| crystal | space group | system | method | remark | result |
|---|---|---|---|---|---|
| yttrium scandium gallium nitride (Y2Sc2GaN5) | R3m | - | DD-PBE0 | - | theoretical max. energy gap near E_F 1.047 eV; theoretical highest occupied to lowest unoccupied eigenvalue gap 1.047 eV |
| HgSbAs | R3m | (11-20)-oriented surface, 3.9 Å film | PBEsol | - | mean nearest-neighbor separation 2.677 angstrom; height difference between the highest and lowest nuclei in the film 1.861 angstrom; minimum atomic pair distance r_min 2.590 angstrom |
| BaOs4Sb12 | Im-3 | - | SCAN+rVV10 | - | mean density of states in a window of roughly ±0.4 eV centred on E_F 0.699 states/eV per atom |
| LaCuGa | P31m | neutral Cu vacancy (next to 3 Ga and 6 La), 27-atom cell | PBEsol | - | mean density of states in a window of roughly ±0.4 eV centred on E_F 0.600 states/eV per atom |
| V2Cr3 intermetallic | I4/mmm | Ta_V center, 1 in 10 | r²SCAN+rVV10 | - | mean density of states in a window of roughly ±0.4 eV centred on E_F 0.739 states/eV per atom |
| Hf2S | P63/mmc | (11-20) surface, 8.4 Å film | BEEF-vdW | - | E_vac − E_F 3.7 eV |
| Ta5Nb3C2N2 | P3m1 | neutral Nb vacancy (site 2 of 3), 48-atom cell, from the pure elements | PET-OMat-S (machine-learned potential) | - | formation energy 2.3 eV |
| Rh3NiZn4 intermetallic | P4/mmm | Ir_Rh center (8-fold site), 1 in 12 | HSE06 | doubtful | mean density of states in a window of roughly ±0.4 eV centred on E_F 0.318 states/eV per atom |
| CoCu2 intermetallic | P2/m | (001)-oriented surface, 12.3 Å film | PBEsol | - | γ_surf 2.2 J/m^2 |
| NiFe intermetallic | - | film with its surfaces parallel to the (110) planes, about 10 Å thick ({110} on the underlying cubic axes) | vdW-DF-cx | - | E_vac − E_F 3.9 eV |
| Rh3Ni2 intermetallic | I4/mmm | Vac_Ni^{0} center, 25-atom cell | HSE12 | doubtful: the cells may be in different spin or electronic states, so their differences needn't come from the stated change | mean density of states in a window of roughly ±0.4 eV centred on E_F 0.786 states/eV per atom |
| Ta2MoSi2C5 | P3m1 | Al_Si center (site 1 of 2), 1 in 8 | HSE06 | - | mean density of states in a window of roughly ±0.4 eV centred on E_F 0.312 states/eV per atom |